DFT results

the gas-phase dissociative electron attachment e⁻ + GeEt2Cl2 → GeEtCl2⁻ + C2H5 was studied in ωB97M-V//ωB97X-D3(BJ) (remark: not checked against measurements), where its Eth (thermochemical, 0 K) equals 0.33 eV.
The reaction Be (adatom) + In (top layer) → Be (top layer) + In (adatom) (incorporation of an adatom) on clean (110) surface of InP (1.47 nm² surface cell) was studied in r2SCAN+rVV10, where its change in the cell's outward dipole (with Be in the top layer, and the In atom that it displaced as an adatom nearby, from the slab with Be as an adatom) equals 0.12 e Å.
Within a mean-field microkinetic model on optB88-vdW//rev-vdW-DF2 (worse than guessing on published processes), thermal ALD of WSi2 on Si-terminated tetragonal WSi2(112) from WO2Cl2, then SiHCl3, then H2 (doses: 10 Pa for 2 s then 100 Pa for 10 s then 100 Pa for 10 s, with 5 s purges) (remark: this model missed its lab check; some by-products' volatility is assumed; saturation is unsure, as dense layers rebuild the surface; no growth of WSi2, with solid SiO2 favoured; that may be false, as this functional puts deposition too far uphill) is found to have a net Si atom uptake per ALD cycle at 100 °C of 0.00 atoms/nm², a net W atom uptake per ALD cycle at 100 °C of 0.00 atoms/nm², a net Si atom uptake per ALD cycle at 200 °C of 0.00 atoms/nm², a net W atom uptake per ALD cycle at 200 °C of 0.00 atoms/nm², a net Si atom uptake per ALD cycle at 300 °C of 0.00 atoms/nm² and a net W atom uptake per ALD cycle at 300 °C of 0.00 atoms/nm².
Within harmonic transition-state theory on r2SCAN+rVV10//rev-vdW-DF2, the conversion of SiN* to N* + Si* on a PtSi(011) slab with Si termination (bulk axes b < a < c) (remark: the same calculation in rev-vdW-DF2 missed its lab check on barriers; the surface itself rearranges) is found to have a log10(kf/s⁻¹) at 200 °C of -3.3, a log10(kf/s⁻¹) at 300 °C of -0.5, a log10(kf/s⁻¹) at 400 °C of 1.5 and a log₁₀(k_−1/s⁻¹), reverse step, per site with θ = 1 for each reacting adsorbate, T = 300 °C of 7.8.
Within PBEsol, pyrite-type RhTe₂ (relaxed using the r2SCAN functional) is found to have an areal ballistic conductance for transport normal to the (001) plane of 0.511 ×10¹⁵ S/m², an areal ballistic conductance for transport normal to the (110) plane of 0.517 ×10¹⁵ S/m² and an areal ballistic conductance for transport normal to the (111) plane of 0.506 ×10¹⁵ S/m².
Within scalar-relativistic ωB97M-V, an isolated pair of neutral Sn atoms (lowest electronic state found, relative to the separate atoms) (remark: not checked against measurements) is found to have an interaction energy at a separation of 0.35 Å of 9283.8 eV, an interaction energy at a separation of 0.4 Å of 6462.0 eV, an interaction energy at a separation of 0.45 Å of 4700.0 eV, an interaction energy at a separation of 0.5 Å of 3498.8 eV, an interaction energy at a separation of 0.6 Å of 1990.3 eV and an interaction energy at a separation of 0.7 Å of 1155.9 eV.
A self-supporting film (orientation (110), thickness 1.24 nm) of cobalt silicide (CoSi) (P2₁3) (24 atomic layers thick, Si termination on both surfaces, each cut 0.58 Å above the underlying Co/Si plane, T = 300 K, I ∥ [001]) was studied in RPBE on rescaled r2SCAN geometries (remark: not checked against measurements; functionals differ widely on its moments), where its Sharvin conductance per unit width equals 4.24 G₀/nm, its G_ballistic/A equals 0.261 ×10¹⁵ S/m², its area-normalized ballistic conductance relative to bulk equals 3.46, its CRTA conductivity divided by the bulk value at identical τ equals 2.86 and its G↑/(G↑ + G↓) in the ballistic limit (↑ = majority spin) equals 59 %.
oxygen outdiffusion at the ruthenium (0001) surface (O coverage 5.2 atoms/nm² (3 per cell), most weakly bound atom moving from its most stable subsurface site (depth ≤ 2.15 Å) to its most stable surface site, the rest staying adsorbed) was studied in r2SCAN+rVV10 + harmonic transition-state theory on rescaled rev-vdW-DF2 geometries and vibrations (remark: not checked against measurements), where its log₁₀[k(200 °C)/s⁻¹] equals 4.8, its log₁₀[k(300 °C)/s⁻¹] equals 6.3 and its log₁₀[k(400 °C)/s⁻¹] equals 7.3.
the Mg + Cd system (two neutral atoms in free space) (lowest state found, E_int/Vnn, with Vnn the nuclear repulsion energy) was studied in scalar-relativistic r2SCAN (remark: not checked against measurements), where its screening function χ at an internuclear separation of 1.1 Å equals 0.00878, its screening function χ at an internuclear separation of 1.2 Å equals 0.00627, its screening function χ at an internuclear separation of 1.3 Å equals 0.00456, its screening function χ at an internuclear separation of 1.4 Å equals 0.00339, its screening function χ at an internuclear separation of 1.5 Å equals 0.00256 and its screening function χ at an internuclear separation of 1.6 Å equals 0.00197.
Within HSE06 on r2SCAN geometries, a Ga atom (bonded to 4 O; 3.78 Å from the defect) at an O vacancy holding one H (charge +1; as H on metal; the missing O was bonded to 2 In and 1 Ga; nearest metals Ga at 1.9 Å, In at 2.1 Å, In at 2.5 Å, Ga at 3.5 Å and In at 3.5 Å) in amorphous InGaZnO4 (cooled at 270 K/ps) (remark: such values missed their lab check; a learned potential made the glass) is found to have a nuclear quadrupole coupling constant C_Q of ⁷¹Ga of 24.4 MHz.
Within PBEsol, La on Hf's site in a stack of monoclinic HfO2(010) between W(110) electrodes with 5.6 more O per nm² (2.7 Å from the electrode's outer plane at interface 1, at a site bonded to 6 O, 9.4×10¹³ per cm²) (remark: one site in one model) is found to have an electrons donated by the defect to the electrode (Bader) of -0.32 and a Q_Bader(La) of 1.94 e.
Ir grown on Ir(111) by thermal ALD with alternating CpIr(CO)2 and CH₃CH(CH₃)OH pulses (doses: 10 Pa for 2 s then 100 Pa for 10 s, with 5 s purges) was studied in a mean-field microkinetic model on r2SCAN+rVV10//rev-vdW-DF2 (worse than guessing on published processes) (remark: this model missed its lab check; the precursor already loosens a ligand as it lands; the model has no sink for the precursor's carbon, so any that stays limits growth; no growth of Ir, with solid C favoured; that may be false, as this functional puts deposition too far uphill), where its net Ir atom uptake per ALD cycle at 100 °C equals 0.00 atoms/nm², its net Ir atom uptake per ALD cycle at 200 °C equals 0.00 atoms/nm², its net Ir atom uptake per ALD cycle at 300 °C equals 0.00 atoms/nm² and its net Ir atom uptake per ALD cycle at 400 °C equals 0.00 atoms/nm².
Within r2SCAN, glide by [010] on the (001) slip plane of gallium oxide (Ga₂O₃) (C2/m) (interplanar spacing at the slip plane 0.72 Å, lattice parameters b < c < a) (remark: not checked against measurements) is found to have an unstable stacking energy, atoms relaxed laterally as well as along the fault normal of 520 mJ/m² and a normalized displacement at the GSFE curve maximum, with sideways relaxation also allowed of 0.5.
Within r2SCAN, interstitial O at the coincidence interface of RuAl(110) with Ta-terminated WC-type TaN(0001) (most stable interstitial site, one solute atom per 1.51 nm², matched at 6:10 surface cells, rotated by 24.7°, TaN strained by 1.6% and -0.5%) (remark: not checked against measurements; an idealized interface, with no sites tried inside the TaN) is found to have an energy of the segregated solute minus that of the solute at an interstitial site in bulk RuAl of -1.70 eV.
Within HSE06-D3(BJ)//r2SCAN+rVV10, the ligand transfer F* + Al(CH3)3 → CH3* + AlF(CH3)2, which hands CH3 to a top Hf atom (originally bonded to 6 F) on amorphous HfF₄ model (surface unit cell of 1.39 nm²) (remark: not checked against measurements; one site of one small amorphous model) is found to have a reactant adsorption energy before reaction (negative means binding) of -1.44 eV, an E_rxn, isolated reactants to isolated products of 0.15 eV, a reaction energy with products still adsorbed, relative to the separated reactants of -1.61 eV and a desorption energy of the product molecule of 1.76 eV.
Within r2SCAN, Ca/Hf co-substituted AlN in the layered hexagonal phase, kept flat, with cation-site fractions of 25% and 25%, respectively (zero pressure, one Al₂₄Ca₁₂Hf₁₂N₄₈ SQS) (remark: the same calculation in HSE06 missed its lab check) is found to have a calculated band gap (counting any defect levels) of 1.39 eV.
The reaction MoO2Cl2 → MoO2Cl* + Cl* at a full inhibitor layer of aniline (bound by aniline → aniline*; 0.9 per nm²) on amorphous Al2O3 with 7.2 F per nm² (1.11 nm² cell) was studied in rev-vdW-DF2//r2SCAN+rVV10 (remark: not checked against measurements; from a constrained structure, not a true saddle; one patch of a glass that a learned potential made; the constraint may raise the top; the slab has a lower form), where its TS energy relative to separated reactants equals -0.16 eV and its ΔE‡ (from the adsorbed state) equals 0.59 eV.
the reaction of OH⁻ with GeH(GeH₃)₂-H (a germanium cluster model) in water that breaks the Ge–H bond (2 extra explicit H2O, [etchant] = 1 M, associative pathway) was studied in ωB97M-V/SMD//B3LYP-D4 (remark: this method missed its lab check), where its ΔGRC relative to isolated reactants (T = 25 °C) equals 29.0 kJ/mol, its activation free energy from the separated reactants to the first transition state (Ge–O bond formation) at 25 °C equals 81.3 kJ/mol, its ΔG of the first intermediate (adduct) vs. separated reactants at 25 °C equals 77.7 kJ/mol, its ΔG of the second intermediate vs. separated reactants (bond broken, new group bound to the center, 25 °C) equals 109.1 kJ/mol, its Gibbs free energy of TS3 (H transfer) relative to the separated reactants at 25 °C equals 110.5 kJ/mol and its relative free energy of the product complex (PC) at 25 °C, with the sum of the isolated reactants set to zero equals 19.1 kJ/mol.
an adatom of Au on free-standing monolayer InSe was studied in HSE06 (remark: not checked against measurements), where its uncharged-defect formation energy (μ_Au from bulk fcc Au) equals 2.13 eV.
Cu diffusion via vacancies in titanium carbide (TiC) (Fm-3m) (substitutional on the C site, paired with V_C) was studied in RPBE on r2SCAN geometries (remark: not checked against measurements), where its binding energy of the solute–vacancy pair (positive values mean binding) equals 0.10 eV.
antipolar orthorhombic (Pbca) ZrO2 with Dy on 12.5% of the cation sites and compensating vacancies on 3.12% of the O sites (stress-free, one quasi-random Zr28Dy4O62 cell) was studied in LDA (remark: not checked against measurements), where its shortest cell edge in the pseudocubic setting equals 5.052 Å, its length of the middle pseudocubic axis equals 5.095 Å and its long-axis lattice parameter of the pseudocubic cell equals 5.191 Å.
Within HSE06, O on N's site next to a vacancy of Ga in wurtzite GaN (P63mc) (in its lowest form at each charge) (remark: not checked against measurements) is found to have a (-1/-2) charge transition level above the VBM at -1.5% hydrostatic volume change of 1.887 eV, a (-1/-2) charge transition level above the VBM at +1.5% hydrostatic volume change of 1.869 eV, a defect level E(-1/-2) − Ev, (001) biaxial strain of -2% of 1.871 eV, a defect level E(-1/-2) − Ev, (001) biaxial strain of +2% of 1.742 eV, an ε(-1/-2) − E_VBM for the lowest-energy orientation under [100] uniaxial stress at -1% strain of 1.856 eV and an ε(-1/-2) − E_VBM for the lowest-energy orientation under [100] uniaxial stress at +1% strain of 1.854 eV.
A surface Hf atom (bonded to 6 O, and to O of the adsorbate; 2.0 Å below the adsorbate-free surface's top heavy atom) beside reacted SiMe3(OMe) (split into C3H9Si (on O) and CH3O (on Hf)) on hydroxylated monoclinic HfO₂(-111) surface (2.3 terminal OH/nm², 2.3 bridging OH/nm²) (surface coverage 0.76 nm⁻²) was studied in r2SCAN on r2SCAN+rVV10 geometries (remark: other products may be lower), where its ground-state Bader charge of Hf equals 2.64 e and its Bader charge on Hf in the core-hole state, including the charge of the hole equals 2.78 e.
Ge-substituted Hf₀.₂₅Zr₀.₇₅O₂ (monoclinic, P21/c) with a Ge cation fraction of 6.25% (zero pressure, one Zr₂₃Hf₇Ge₂O₆₄ SQS) was studied in PBEsol (remark: not checked against measurements), where its average high-frequency dielectric constant ε∞ equals 5.19.